DFT results

HF/Cu(111), clean surface (molecular adsorption, coverage 1.14 nm⁻²) was studied in rev-vdW-DF2 (remark: the same calculation in r2SCAN+rVV10 missed its lab check), where its E_ads (negative for stable adsorption) equals -0.15 eV.
An O atom (neighbours Zn at 2.00 Å (which has 4 O), In at 2.04 Å (5 O), Ga at 2.04 Å (5 O), In at 2.33 Å (5 O); 2.92 Å from the defect) at an O vacancy (charge 0; the missing O was bonded to 2 In and 2 Zn; nearest metals Zn at 1.7 Å, In at 1.9 Å, In at 2.1 Å, Zn at 2.6 Å and Zn at 3.2 Å) in InGaZnO4 (amorphous, quench rate = 270 K/ps) was studied in LAK on r2SCAN geometries (remark: such values missed their lab check; a learned potential made the glass), where its ¹⁷O quadrupolar coupling constant C_Q equals -2.73 MHz and its electric-field-gradient (EFG) asymmetry η equals 0.49.
HNMe2 adsorbed on bare α-Al2O3(0001) (molecular adsorption, coverage 0.73 nm⁻²) was studied in r2SCAN+rVV10, where its energy cost of deforming the surface to its adsorbed geometry equals 0.31 eV, its ΔE_def of the adsorbate equals 0.05 eV, its interaction energy of the deformed adsorbate and surface equals -2.56 eV and its nonlocal correlation contribution to the adsorption energy (dispersion) equals -0.26 eV.
Within harmonic transition-state theory on rev-vdW-DF2, the transfer of an hfac ligand from adsorbed AlH(hfac) to the Ir(111) surface to leave adsorbed AlH (hfac: hexafluoroacetylacetonate) (remark: this method missed its lab check on barriers; a bond is so stretched that an adsorbate may be little more than its pieces) is found to have a base-10 logarithm of the forward reaction rate constant in s⁻¹ at 200 °C of -4.0, a base-10 logarithm of the forward reaction rate constant in s⁻¹ at 300 °C of -1.1 and a base-10 logarithm of the forward reaction rate constant in s⁻¹ at 400 °C of 1.0.
The etch step (*Ge)(*Si)(*SiH)SiH + HCl(g) → (*Si)(*SiH)SiHCl + *GeH (HCl breaking the Si-Ge back bond; Ge in place of one of the site's Si neighbours) on Si(100) 2×1 with both atoms of every dimer bearing one H (1.18 nm² surface cell) was studied in transition-state theory on ωB97M-V//r2SCAN+rVV10 with a CCSD(T) cluster correction (remark: r2SCAN+rVV10 missed its lab check on barriers; a lower path may exist), where its log10 of the pseudo-first-order rate constant in s⁻¹ per free site, from the gas at 1 Torr and 25 °C equals -20.7, its log10 of the pseudo-first-order rate constant in s⁻¹ per free site, from the gas at 1 Torr and 250 °C equals -10.5, its log10 of the pseudo-first-order rate constant in s⁻¹ per free site, from the gas at 1 Torr and 600 °C equals -4.9, its log10 of the first-order rate constant in s⁻¹ for reaction of the adsorbed reactant at 25 °C equals -14.3 and its log10 of the first-order rate constant in s⁻¹ for reaction of the adsorbed reactant at 250 °C equals -3.0.
an isolated pair of neutral Kr and Hf atoms (lowest electronic state found, relative to the separate atoms) was studied in scalar-relativistic ωB97M-V (remark: not checked against measurements; lacks spin-orbit coupling, which matters here), where its pair potential V(r) at r = 1.8 Å equals 10.45 eV, its pair potential V(r) at r = 2 Å equals 5.112 eV, its pair potential V(r) at r = 2.2 Å equals 2.558 eV, its pair potential V(r) at r = 2.4 Å equals 1.281 eV, its pair potential V(r) at r = 2.6 Å equals 0.675 eV and its pair potential V(r) at r = 2.8 Å equals 0.380 eV.
Within ωB97M-V without VV10//ωB97X-D3(BJ), gaseous SnH2Br (name: bromodihydridotin) is found to have a μ of 2.23 D.
a single Mo adatom on a single pseudomorphic layer of Re on Ru(0001) was studied in r2SCAN+rVV10 (remark: this method missed its lab check on metal adatoms; the added element's arrangement is assumed), where its adatom adsorption energy, E_ads = E(slab+atom) − E(slab) − E(atom) equals -5.156 eV.
An Ag substitutional on Si in α-quartz silicon(IV) oxide (charge -2, spin 1/2, about C2 symmetry, nucleus: Ag with 4 O at 1.98 to 2.19 Å, part of the defect and with the most spin) was studied in PBEsol on HSE06 geometries (remark: transition-metal guests' couplings missed their lab check; the orbital term is left out, and may be large), where its isotropic hyperfine coupling constant of ¹⁰⁷Ag equals -75.1 MHz and its axial component b of the ¹⁰⁷Ag hyperfine tensor (A∥ = A_iso + 2b) equals -29.8 MHz.
A C atom (bonded to H, 2 C and Co; one of 2 alike) of intact adsorbed CoCp(CO)2 on clean NiSi(010) slab (Miller indices referred to the Pnma cell with b shortest) (surface concentration Γ = 0.89 nm⁻²) was studied in r2SCAN on r2SCAN+rVV10 geometries (remark: the thin slab distorts; the surface is metastable, as it has a lower form; partly dissociated, with a bond stretched by over 18%; a bond of the surface opens), where its Bader charge on C in the ground state equals -0.19 e, its C Bader charge (core-hole state, incl. hole charge) equals -1.14 e, its gain in QTAIM electron population of the adsorbate due to the core hole (exaggerates the charge transfer) equals 0.85 and its full span of initial-state C 1s XPS shifts within the set of like atoms (highest − lowest) equals 0.24 eV.
Within r2SCAN, a Si substitutional on Zr next to a C substitutional on O in baddeleyite (zirconium oxide) (charge +4, at a 3-fold site of O, C1 symmetry, local vibrational mode: the highest of 3, mainly a stretch of O-C) (remark: its lab check passed, but had no case like this) is found to have a ¹²C→¹³C isotope shift of the harmonic frequency for the defect's C atom of -37.0 cm⁻¹ and a ¹⁶O → ¹⁸O isotope shift of the harmonic frequency for an O atom 1.26 Å from the defect C atom of -30.4 cm⁻¹.
Within r2SCAN, an O atom (bonded to 1 In and 3 Zn; 3.96 Å from the defect) at interstitial H (charge -1; as a hydroxyl; nearest metals Zn at 2.5 Å, Zn at 2.6 Å, In at 2.7 Å, In at 2.9 Å and Zn at 2.9 Å) in a-InGaZnO (In:Ga:Zn = 2:1:3) (remark: not checked against measurements; a learned potential made the glass; it may ionize in a larger cell; metals trap two of the electrons, and in HSE06 such forms are almost never as stable as charge +1; without the cell's charged background, about 0.2 eV higher per unit of positive charge; with the core hole its sign may differ) is found to have an initial-state ΔBE(O 1s) vs. the O mean in the defect-free film of -0.10 eV and a defect-induced initial-state shift in the O 1s binding energy of the same atom of -0.10 eV.
gaseous SnCp⁻ (triplet, rearranged, anion of: (cyclopentadienyl)tin) was studied in r2SCAN-D4//ωB97X-D3(BJ) (remark: the singlet is spin-contaminated, so the true gap is probably about twice this), where its ΔE(triplet → singlet) excluding zero-point energy equals 0.18 eV.
the gas-phase ion-pair formation e⁻ + AlMeEt → AlMe⁺ + C2H5⁻ + e⁻ was studied in ωB97M-V//ωB97X-D3(BJ) (remark: not checked against measurements), where its Eth (thermochemical, 0 K) equals 9.50 eV.
Within r2SCAN+rVV10, a C atom (in C3H9Si; bonded to 3 H and Si; one of 3 alike) of the adsorbed product of the step N-H* + SiMe3(NMe2) → N-SiMe3* + HNMe2 on GaN(10-10) surface with every topmost Ga capped by one NH2 and every topmost N by one H (surface concentration Γ = 1.01 nm⁻²) (remark: the product may have lower forms) is found to have a bond distance R(C–H) of 1.09 angstrom, a bond distance R(C–Si) of 1.89 angstrom and a height along the surface normal, measured from the adsorbate-free slab's topmost heavy atom of 1.9 angstrom.
P substituting for Si at the (112)[1-10] Σ3 symmetric tilt grain boundary in fluorite-type CoSi2 (solute replacing Si at 3.3 Å from the GB plane, coverage of 1 atom per 1.04 nm²) was studied in r2SCAN (remark: not checked against measurements), where its bulk-to-segregation-site energy difference for the solute, substitutional in bulk CoSi2 as reference (negative = exothermic segregation) equals 0.05 eV.
Nb on Ti's site in tetragonal PbTiO3 in P4mm was studied in r2SCAN with HSE06 band edges (remark: a further charge may be stable; this method missed its lab check), where its maximum stable charge state equals 1 e and its lowest stable charge state q equals 0.00 e.
Within r2SCAN, Ru hopping between interstitial positions in titanium carbosilicide (Ti3SiC2) in #194 is found to have a Bader charge of Ru in the lowest-energy configuration of -1.50 e, a magnetic moment of the ruthenium atom in the minimum-energy configuration of 0.0 μB, a defect-induced volume change upon relaxation, lowest-energy state of 12.3 Å³, a d_min(Ru-Si) in the lowest-energy configuration of 2.28 angstrom and a d_min(Ru-Ti) in the lowest-energy configuration of 2.52 angstrom.
MgCp2 adsorbed on hydroxylated anatase TiO2(001), with 4.7 terminal OH per nm² (molecular adsorption, coverage 0.78 nm⁻²) was studied in rev-vdW-DF2//r2SCAN+rVV10 (remark: not checked against measurements; partly dissociated, with a bond stretched by over 18%; the real surface's reconstruction is left out), where its E_ads (negative for stable adsorption) equals -0.61 eV.
Within detailed balance with unit sticking on rev-vdW-DF2, Al/Sc-terminated Al3Sc(111) with adsorbed Al(C2H5)I2 (remark: this method missed its lab check on binding energies; some starts fell apart, so it may be short-lived) is found to have a log10(k_des/s⁻¹) at 200 °C of -6.6, a log10(k_des/s⁻¹) at 300 °C of -2.4 and a log10(k_des/s⁻¹) at 400 °C of 0.5.
Within PBEsol (partly with r2SCAN force constants) + T-matrix and Boltzmann transport, a P substitutional on In in bixbyite indium sesquioxide in #206 (In site with C2 symmetry, charge state +2, free-carrier scattering neglected, defect concentration 1 × 10²⁰ cm⁻³) (remark: the same calculation in r2SCAN missed its lab check on dopants that give free carriers) is found to have a lattice thermal conductivity at 300 K with defect scattering from the mass difference only of 12.3 W/m·K.
the gas-phase reaction Nb(CH3O)5 → Nb(CH3O)3(HCHO) + CH3OH was studied in CCSD(T)//PBE0-D3(BJ) (remark: the same calculation in ωB97M-V missed its lab check on main-group barriers), where its enthalpy of activation at 298 K for a single step equals 173.6 kJ/mol.
Within scalar-relativistic r2SCAN, an isolated neutral As–Pd atom pair (collision: head-on, energy: CM frame, electronic state: lowest found) (remark: not checked against measurements) is found to have an apsis of the collision at 1 eV of 1.773 angstrom, an apsis of the collision at 3 eV of 1.695 angstrom, an apsis of the collision at 10 eV of 1.542 angstrom, an apsis of the collision at 30 eV of 1.347 angstrom, an apsis of the collision at 100 eV of 1.107 angstrom and an apsis of the collision at 300 eV of 0.879 angstrom.
gaseous GaH3 (name: gallium trihydride) was studied in ωB97X-D3(BJ), where its Ga(center)–H(ligand) distance equals 1.565 angstrom and its angle H-Ga-H equals 120 deg.